DFT results

Compound & Space group & Case & Method & Remark & Basal-plane resistivity due to electron-phonon scattering at 300 K [μΩ·cm] & Phonon-limited resistivity along the c axis at 300 K [μΩ·cm] & e-ph coupling constant & Average distance an electron travels between collisions at 300 K [nm] & observed \\
\hline
ThCr2Si2-type Co$_{2}$ScSi$_{2}$ & - & - & GGA-PBEsol & - & 22.70 & 10.60 & 0.230 & 9.090 & - \\
BaCu2Sn & R-3m & on the lattice of BaAu2Sn & r²SCAN & - & 33.69 & 166.8 & 0.492 & 6.035 & - \\
fcc Ag & - & +1.6% uniaxial strain along [111] & r²SCAN & - & 1.813 & 1.900 & 0.146 & 47.90 & unstrained Ag (Fm-3m): resistivity = 1.6 μΩ cm (bulk), electron–phonon coupling constant = 0.1 (point-contact (transport-like) lambda, free-electron model, point-contact spectroscopy); unstrained Ag (fcc, Fm-3m): resistivity = 1.62 μΩ cm (293 K) \\
BaCu & R$\bar{3}$m, No. 166 & - & r²SCAN & - & 30.58 & 33.01 & 0.177 & 11.19 & - \\
IrPt$_{3}$ & I4/mmm, No. 139 & - & r²SCAN & - & 12.72 & 21.02 & 0.586 & 4.204 & - \\
CInNb$_{2}$ & R$\bar{3}$m, No. 166 & - & GGA-PBEsol & - & 22.30 & 22.32 & 0.419 & 6.657 & - \\
AuIrSr$_{4}$ & P4/mmm, No. 123 & - & r²SCAN & doubtful & 30.28 & 34.65 & 0.073 & 34.66 & - \\
Al$_{2}$GaN$_{2}$P & P3m1, No. 156 & - & r²SCAN & doubtful & 32.99 & 43.35 & 0.167 & 48.75 & - \\
Mo$_{3}$Ti & P4/nmm, No. 129 & - & GGA-PBEsol & - & 6.316 & 14.08 & 0.282 & 11.46 & - \\
ordered ZrW$_{0.5}$Mo$_{1.5}$ & R$\bar{3}$m, No. 166 & - & r²SCAN & - & 12.40 & 13.08 & 0.269 & 11.01 & - \\
ZrRhPt & P63/mmc & on the lattice of TiRhPt & GGA-PBEsol & - & 29.09 & 22.47 & 0.385 & 6.917 & - \\
Ta2NbIn & P4/mmm & on the lattice of Zr2NbIn & GGA-PBEsol & - & 35.31 & 87.84 & 0.476 & 4.379 & - \\